anatase-phase TiO$_2$ (space group I41/amd) with 3.12% of the O atoms replaced by Cl (1.8×10²¹ cm⁻³), periodic array of neutral dopants, at the undoped r2SCAN lattice, site symmetry m, no spin-orbit coupling
functional: LAK on r2SCAN geometries
remark: not checked against measurements
number of free electrons per dopant: 1

reaction Ru(CH2CHCHCH2)(PhEt)(g) + 6 N2H4(g) → Ru(s) + 12 HCN(g) + 14 H2(g), PhEt: ethylbenzene
functional: RPBE//rev-vdW-DF2
remark: this method missed its lab check, putting depositions too far uphill
electronic reaction energy: 11.71 eV
reaction free energy with each gas at 1 bar (200 °C): -4.88 eV
reaction free energy with each gas at 1 bar (300 °C): -7.54 eV
reaction free energy with each gas at 1 bar (400 °C): -10.24 eV

(0001) face of beta-Si$_3$N$_4$ carrying 6.0 NH$_2$ sites and 6.0 NH sites per nm², band of the Si-N stretch of NH2 bonded to Si (mixed with the motion of the slab's own bonds; 3 modes per cell) at the reacting site after the step N-H* + SiMe3(NMe2) → N-SiMe2(NMe2)* + CH4, 1.5 nm² cell
functional: r2SCAN+rVV10
remark: such values missed their lab check in r2SCAN+rVV10; the product may have lower forms
harmonic wavenumber of the band's lowest mode: 829 cm-1
harmonic wavenumber of the band's highest mode: 859 cm-1

H_i defect in amorphous In-Zn oxide, cation ratio In:Zn = 2:1, 168-atom sample no. 1
functional: DD-PBE0 + transition-state theory with r2SCAN prefactors
remark: a learned potential made the glass; the activation energy is too high, to judge by measurements
log10 of the defect's diffusivity in cm²/s (charge +1, at 100 °C): -17.4